[DFT (PBEsol)] Ca3RhC4 in C2/m, No. 12: average volume per atom = 15.6 Å³/atom